Simulation summary

A Zn atom (bonded to 4 O at 1.94 to 2.14 Å) in amorphous InGaZnO4 of low density (5.24 g/cm³) (defect-free, quenched sample 8) was studied in r²SCAN (remark: such values missed their lab check; a learned potential made the glass), where its quadrupole coupling C_Q of ⁶⁷Zn equals 29.4 MHz and its field-gradient asymmetry η equals 0.53. Within HSE06 on r²SCAN geometries, a Zn atom (bonded to 4 O; 3.27 Å from the defect) at interstitial H (charge -1; as H on metal; nearest metals Zn at 1.6 Å, Zn at 1.7 Å, In at 2.7 Å, Zn at 2.7 Å and In at 2.8 Å) in amorphous In-Zn-O with In:Zn = 1:3 (remark: such values missed their lab check; a learned potential made the glass; usually not the lowest form at this charge) is found to have a quadrupole coupling C_Q of ⁶⁷Zn of 35.4 MHz.